Simulation summary

Compound, Space group, Case, Functional, Result
PtCu4Au5, P4/mmm, -, r²SCAN, mean Bader charge (Pt) -0.10 e; mean Bader charge (Cu) 0.37 e; mean Bader charge (Au) -0.28 e
Co4SnS8, F-43m, -, r²SCAN, net magnetic moment 0.00 μB per atom
monoclinic CoNi₂Ir₃, C2/m, 193Ir Mössbauer resonance, r²SCAN, mean isomer shift against Ir metal 0.70 mm/s
monoclinic CaNbF₆, C2/m, -, r²SCAN, mean Bader charge (Ca) 1.72 e; mean Bader charge (Nb) 2.76 e; mean Bader charge (F) -0.75 e
Y3VO6, R-3, -, r2SCAN+U, mean electron effective mass 33.00 electron masses
orthorhombic Y₂CuSn₆, Cmmm, -, r²SCAN, nearest neighbours (Cu–Sn) 2.72 Å; nearest neighbours (Sn–Sn) 2.95 Å; nearest neighbours (Y–Sn) 3.21 Å
monoclinic CoF₃, C2/m, -, r2SCAN+U+rVV10, hole mass (along b) 12 m_e; hole mass (at 4° from c) 14 m_e; hole mass (at 4° from the normal to the bc plane) 32 m_e
triclinic CdC₂O₄·3H₂O, P1̄, -, r2SCAN+rVV10, elastic constant (C11) 87.7 GPa; elastic constant (C12) 22.8 GPa; elastic constant (C13) 23.4 GPa; elastic constant (C22) 47.0 GPa; elastic constant (C23) 24.8 GPa; elastic constant (C33) 38.0 GPa
monoclinic LiSrGaN₂, C2/m, -, r²SCAN, gap slope with pressure 63.0 meV/GPa; computed gap slope with log volume -5.95 eV; computed least direct gap slope with log volume -5.95 eV; hydrostatic bulk modulus 94.5 GPa
ScPd6Zn3, P21/m, -, r²SCAN, mean Bader basin volume (Sc) 10.2 Å³; mean Bader basin volume (Pd) 17.3 Å³; mean Bader basin volume (Zn) 11.3 Å³
tetragonal NbNi₆Al, P4/mmm, -, r²SCAN, interband ε2 (3 eV) 18; interband ε2 (5 eV) 7.5
triclinic C₁₆H₂₀CoN₁₄, P1̄, -, r2SCAN+rVV10, energy above hull 207 meV/atom; cohesive energy 4.75 eV/atom; density 1.73 g/cm³
orthorhombic Ca₂ScAlSe₅, Cmc2₁, -, r²SCAN, mean electron effective mass 0.63 electron masses
Mg2Zr3PdPt2Al, Amm2, -, r²SCAN, states at Fermi level with spin-orbit coupling 0.56 per eV per atom
monoclinic KNa₂CeCl₈, P2/m, -, r2SCAN+rVV10, energy above hull 80 meV/atom; cohesive energy 3.51 eV/atom; density 2.47 g/cm³
monoclinic OsO₃F₂, P2₁/c, -, r2SCAN+rVV10, volume 12.7 Å³ per atom